DFT results

According to HSE06, on the structure from r²SCAN+U, of the electrons alone, at long wavelengths, LaGdCuTiO6 (space group P-1, no. 2) has a birefringence Δn of 0.072 and a refractive index of 2.211.
According to r²SCAN, of the electrons alone, at long wavelengths, Zr3SnO8 (space group I-42m, no. 121) has a birefringence Δn of 0.107 and a refractive index of 2.222.
At the HSE06, of the electrons alone, at long wavelengths level, palmierite-type strontium orthovanadate shows a birefringence Δn of 0.018 and a refractive index of 1.847.
At the r²SCAN, of the electrons alone, at long wavelengths level, ScGaO3 (space group Pna21, no. 33) shows a birefringence Δn of 0.057 and a refractive index of 2.007.
At the r²SCANh, of the electrons alone, at long wavelengths level, GaAl3O6 (space group R-3, no. 148) shows a birefringence Δn of 0.014 and a refractive index of 1.787.
At the HSE06, of the electrons alone, at long wavelengths level, Bi2MgTiO6 (space group P21/c) shows a birefringence Δn of 0.066 and a refractive index of 2.456.
According to r²SCANh, of the electrons alone, at long wavelengths, Cs7Li4TlTa4O16 (space group P1, no. 1) has a birefringence Δn of 0.023 and a refractive index of 1.696.
At the r²SCAN, of the electrons alone, at long wavelengths level, Ba3SrHf4O12 (space group Im-3m, no. 229) shows a birefringence Δn of 0.000 and a refractive index of 2.067.
According to HSE06, of the electrons alone, at long wavelengths, MoB2O6 (space group C2, no. 5) has a birefringence Δn of 0.180 and a refractive index of 1.615.
According to r²SCAN0, of the electrons alone, at long wavelengths, Y3ScO6 (space group Ia-3, no. 206) has a birefringence Δn of 0.000 and a refractive index of 1.871.
At the r²SCAN, of the electrons alone, at long wavelengths level, LiBi3S5 (space group C2/m, no. 12) shows a birefringence Δn of 0.515 and a refractive index of 3.367.
According to HSE06, of the electrons alone, at long wavelengths, γ-tellurium(IV) oxide (space group P212121, no. 19) has a birefringence Δn of 0.118 and a refractive index of 2.023. When TeO2 (phase not stated) is measured, the refractive index is 2.35 (visible). When TeO2 (tellurite, Pbca) is measured, the size of the birefringence is 0.35 (single crystal, at 671 nm).